Simulation summary

formula, space group, method, aggregate shear-wave velocity V_S [km s⁻¹], Debye temperature Θ_D from the average sound velocity [K]
KHTe, P21/m, r2SCAN, 1.304, 138.8
CaCs2Se4Th, #10, PBEsol, 1.890, 194.5
Al2La2S3Se, #8, PBEsol, 2.983, 351.1
Hg3STeSe, Cc, Stillinger-Weber (force field), 1.495, 163.2